Computed values

- BeTlCl3(110) slab (C2/m), 13.5 Å film: r2SCAN+SOC (remark: doubtful: it includes the strain energy of another functional's geometry) surface energy γ 0.11 J/m2
- Ta2PdC (R-3m), neutral Pd-on-Ta antisite, 28-atom cell, from the pure elements: HSE (remark: doubtful: it includes the strain energy of another functional's geometry) formation energy E_f 1.72 eV
- FeAgPd5Cu2 (Fmm2): PBEsol+DMFT calculated band gap 0.00 eV
- Pd6AuZn (P4/mmm), neutral Pd vacancy (next to 2 Au, 8 Pd and 2 Zn), 32-atom cell, from the pure elements: r²SCAN formation energy E_f 1.10 eV
- Hf4TiC2N3(010) slab (Immm), 9.0 Å film: r2SCAN+SOC vacuum work function 2.75 eV
- Au3Ag2Zn2 (C2/m): r²SCAN mean atomic volume 16.5 Å3/atom
- Ba2SrS3, (100) slab, about 11 Å thick ({110} on the underlying cubic axes), with Ca for the outermost Ba: HSE VBM depth below vacuum 4.85 eV
- Mg4Hf4Cu3AgZn4 (P-43m): PET-OMat-S (machine-learned potential) mean atomic volume 17.0 Å3/atom
- RuRh3 (P63/mmc), (0001) surface, 8.6 Å film: HSE calculated band gap 0.00 eV
- SnGeSiO6 (P312): r²SCAN enthalpy of formation -2.21 eV per atom
- Rb4CuSi2O7 (P-1), neutral V_O (site 4 of 4), 28-atom cell, from the pure elements: GGA-PBEsol (remark: doubtful) formation energy E_f 4.57 eV
- TaPd (P4/nmm), Sb substituting for Ta, 1 in 16: r²SCAN average DOS within approximately ±0.4 eV of the Fermi level 0.495 states/eV per atom
- Ba2Sr2RhAu (P-4m2): PET-OMat-S (machine-learned potential) (remark: doubtful: the cell and its end members may not have kept one structure) energy relative to the composition-weighted average of Sr4RhAu and Ba4RhAu in their P4/mmm forms 1.748 meV per atom
- ZrPd2Al5(100) slab (I4/mmm), 4.1 Å film: r2SCAN+D3(BJ)-ATM vacuum work function 4.36 eV
- Zr5TiN6 (P-3m1), neutral N_i, 36-atom cell: r²SCAN largest displacement of a host atom 0.672 Å
- Ti3Nb2Al2C3 (R-3m), neutral V_Nb, 40-atom cell, from the pure elements: WC (remark: doubtful: it includes the strain energy of another functional's geometry) formation energy E_f 4.97 eV
- SbAt3 (R-3), 2D sheet, 3 layers: HSE06+D3(BJ) calculated minimum vertical band gap 2.000 eV
- MoFeRhNi (I-4m2), (100) surface, 3.6 Å film: GGA-PBEsol average nearest-neighbor distance 2.425 Å, slab thickness between the outermost nuclei 2.040 Å, smallest interatomic separation 2.383 Å
- Ba2SrSn2Sb4 (C2/m), Si_Sb (7-fold site), 1 in 16: SG4 (remark: doubtful: it includes the strain energy of another functional's geometry) energy of substitution 0.53 eV
- sudovikovite (PtSe2), Be_Pt, 1 in 9: OFR2 (remark: doubtful: it includes the strain energy of another functional's geometry) energy of substitution 0.64 eV
- TaPt (P4/nmm), neutral V_Ta, 32-atom cell: r²SCAN average displacement of first-nearest-neighbor atoms away from the defect site -0.062 Å, largest displacement of a host atom 0.194 Å
- Ta2V2CN3 (P3m1): PET-OMat-S (machine-learned potential) isotropic shear modulus μ (Hill approximation) 42.06 GPa, Young's modulus (Voigt–Reuss–Hill average) 118.2 GPa, C11 261.3 GPa, C12 172.5 GPa, C13 177.2 GPa, C33 288.3 GPa
- Cs3K2LiBi2 (R-3m): AM05 average electron effective mass 0.11 m_e
- BeAg2SnS4 (I-4): HSE average electron effective mass 0.23 m_e